Calculated properties

Crystal & Space group & Functional & Absorption cross section per particle volume (C$_{abs}$/V) for a small sphere immersed in water, 400 to 700 nm [μm²/μm³] & Absorption cross section per particle volume (C$_{abs}$/V) for a small sphere immersed in water, 700 to 1350 nm [μm²/μm³] \\
\hline
cubic Ta$_{2}$WMn & Fm-3m & r²SCAN & 8.9 & 4.8 \\
VFe6Ge & P4/mmm & r²SCAN & 12 & 4.2 \\
monoclinic La$_{8}$PdAg$_{2}$ & C2/m & r²SCAN & 20 & 3.8 \\
Rh5Pt4 & I4/mmm & r²SCAN & 7.5 & 1.5 \\
tetragonal VRuIr$_{6}$ & P4/mmm & r²SCAN & 6.7 & 2.5 \\
orthorhombic Ag$_{2}$Au$_{3}$Sb & Cmmm & r²SCAN & 19 & 3.3 \\
orthorhombic NbW$_{6}$Mo & Cmmm & r²SCAN & 11 & 4.4 \\
orthorhombic LaY$_{3}$Pt$_{2}$ & Pmc2$_{1}$ & r²SCAN & 23 & 6.7 \\
tetragonal CaHf$_{2}$Pd$_{9}$ & P4/mmm & r²SCAN & 8.5 & 3.1 \\
tetragonal CrCuGa$_{2}$ & P4/mmm & r²SCAN & 11 & 4.4 \\
orthorhombic EuTiN$_{2}$ & Pmmn & r²SCAN & 8.3 & 8.0 \\
rhombohedral Ce$_{3}$UO$_{8}$ & R-3m & r2SCAN+U & 2.8 & 0.78 \\
tetragonal GdCdSn$_{2}$ & P4/mmm & r²SCAN & 15 & 3.7 \\
monoclinic Pt$_{4}$GeSi$_{3}$ & Pm & r²SCAN & 10 & 8.0 \\
orthorhombic Yb$_{2}$PdGe$_{6}$ & Cmce & r²SCAN & 11 & 5.1 \\
EuRu2GeAs & I4mm & r²SCAN & 16 & 7.9 \\